- Ru(acac)2(CO)2 adsorbed on Ru(0001), acac: acetylacetonate: rev-vdW-DF2 ΔZPE_ads -0.13 eV, Bader net charge Q_ads -0.93 e, work function shift on adsorption at 1 adsorbate per 1.59 nm² -1.24 eV, largest harmonic frequency of the adsorbed species 3111 1/cm
- reaction SiCl2N(C(CH3)(NCH3))(CH3)* → Me-amd* + SiCl2* on Ni/Si-terminated NiSi(010) (axes b < a < c), Me-amd: N,N'-dimethylacetamidinate: harmonic transition-state theory on RPBE//rev-vdW-DF2 base-10 logarithm of the forward reaction rate constant in s⁻¹ at 200 °C 9.8, base-10 logarithm of the forward reaction rate constant in s⁻¹ at 300 °C 10.5, base-10 logarithm of the forward reaction rate constant in s⁻¹ at 400 °C 10.9, log10 of the site-normalized backward rate constant in s⁻¹ at unit coverages, 300 °C 1.0
- amorphous indium gallium oxide (In:Ga = 1:2 in atomic ratio) with interstitial chlorine, at a site where it rests at charge -1 as a chloride ion, with Cl bonded to Ga at 2.33 Å, Fermi level at the conduction band minimum, against ½Cl2: HSE06 hybrid DFT (remark: a learned potential made the glass; not checked against measurements; one site in one model; includes a lasting rearrangement of the glass) formation energy at charge -1 -0.25 eV
- gaseous LaCp2, name: bis(cyclopentadienyl)lanthanum: ωB97M-V//ωB97X-D3(BJ) (remark: a ground state's spin is unsure; spin-contaminated) weight of La-centered 5d orbitals in the relaxed anion's excess-electron orbital 54 %, weight of La-centered 6s orbitals in the relaxed anion's excess-electron orbital 34 %, weight of C-centered 2p orbitals in the relaxed anion's excess-electron orbital 7 %, proportion of the additional electron's orbital in the relaxed negative ion not described by the free atoms' occupied shells 5 %, RMS orbital radius of the additional electron in the relaxed negative ion 2.5 Å
- Al2Lu [Fd-3m], N at an interstitial site: RPBE + defect scattering theory (remark: not checked against measurements) residual resistivity per atomic percent in the dilute limit 23.5 μΩ cm per at.%
- aluminum [Fm-3m], cleavage fracture on a (111) plane decorated with Ir_Al substitutional defects, 3.63 Ir per nm² or 1 per 4 primitive cells of the plane, neutral cell, cut between atomic planes 2.30 Å apart: r2SCAN meta-GGA (remark: not checked against measurements) change in work of separation per Ir solute atom vs. the undoped crystal, without surface relaxation 0.56 eV, theoretical cohesive strength for rigid-block separation 16.7 GPa, relative shift of the maximum traction from the pure-crystal value 22.7 %
- intermediate in the aqueous cleavage of the Ge-O bond of GeH(GeH3)2-OH (a cluster model of germanium) by H2O2 (keeping its O-O bond), 3 further explicit waters, etchant at 1 mol/L, associative path; at this point: adduct: B3LYP-D4/C-PCM Ge–O distance to the leaving group 2.003 Å
- step in which adsorbed MoF6 and adsorbed SiI3 react to give adsorbed MoF5 and adsorbed SiFI3 on Si-terminated tetragonal MoSi2(112): harmonic transition-state theory on optB88-vdW//rev-vdW-DF2 (remark: the same calculation in rev-vdW-DF2 missed its lab check on barriers; an adsorbate has partly split; only an estimate, as no saddle converged; further bonds break past the saddle) log10 of the site-normalized backward rate constant in s⁻¹ at unit coverages, 300 °C -5.9